Simulation summary

(2×1)-reconstructed Si0.5Ge0.5(100) surface with each dimer atom terminated by one hydrogen atom, etch step (*Ge)GeH3 + *Ge-H → *Ge + *Ge + GeH4(g) (GeH4 leaving, with a neighbour's H; once the site has reacted with 2 H2), 1.22 nm² cell by r²SCAN+rVV10 (remark: one random arrangement of the alloy) -> Ge-H distance at the transition state (a bond that the reaction forms) 1.62 Å, scissile Ge–H bond length in the transition structure 2.07 Å, TS bond distance of the Ge–Ge bond cleaved in the reaction 3.18 Å